cluster of 3 cobalt atoms on the ruthenium (0001) surface with a quarter monolayer of oxygen ordered (2×2) in hcp hollow sites, most stable isomer lying flat on the surface
functional: r2SCAN+rVV10
remark: the program warned about an electronic state; the slab's magnetism may be an artefact
shortest Co-Co distance in the cluster: 2.34 angstrom
min. distance to a surface oxygen atom: 1.95 angstrom
Bader net charge on the supported cluster (positive = electron-deficient): 1.13 e
total Hirshfeld spin moment of the cluster: 6.1 μB
adhesion energy relative to the free cluster frozen in its supported geometry (positive = bound): 7.69 eV

a 6-atom Co cluster on bare cubic TaN(100), distorted, lowest flat-lying form
functional: DFT (PBEsol)
remark: a soft, vacancy-free slab, unlike the real crystal; the flat form isn't level
shortest Co-Co distance in the cluster: 2.23 angstrom
min. distance to a surface nitrogen atom: 1.80 angstrom
Bader net charge on the supported cluster (positive = electron-deficient): -0.78 e
total Hirshfeld spin moment of the cluster: 5.4 μB
adhesion energy relative to the free cluster frozen in its supported geometry (positive = bound): 12.18 eV